{"compound": "GaTaO4 (gallium tantalate)", "space_group": "Cmmm", "method": "PBEsol", "remark": "without LO-TO splitting", "top zone-centre optical mode [cm⁻¹]": 817}
{"compound": "Ag3 Ba1 Ca2 O6", "space_group": "C2/m", "method": "MACE-MPA-0 (machine-learned potential)", "remark": "without LO-TO splitting", "top zone-centre optical mode [cm⁻¹]": 494}